Formula  Case  Theory  Remark  Infrared band strength per cell for out-of-plane polarisation [km/mol]
clean 2×1-reconstructed Si(001) surface  band of the Si-Si stretch of SiH3 bonded to Si (one mode per cell) at the reacting site after the step Si2H6(g) → Si2H5* + H* (at the two atoms of one dimer (bare Si and bare C)), computational cell 2.4 nm² in area  rev-vdW-DF2  not checked against measurements; the product may have lower forms  2.6